Computed values

crystal, space group, functional, volume per atom [Å3/atom]
AcIO2Sr, "I4mm, #107", MACE-MPA-0+D3(BJ) (machine-learned potential), 24.7
BiCaMg2P, "P3m1, #156", DFT (PBEsol), 25.1
CdPb4S5, "I4, #79", DFT (r2SCAN), 25.5
Nb10Pd2Ta3Ti, "Pmmm, #47", DFT (r2SCAN), 17.4
GeSi3VW, "Amm2, #38", DFT (PBEsol), 13.4
AlPt4Zn3, "Fmmm, #69", DFT (r2SCAN), 14.2
Ag8Cu, "P-1, #2", EAM (force field), 16.6
Co4Ge4Ti3, "Immm, #71", DFT (PBEsol), 13.3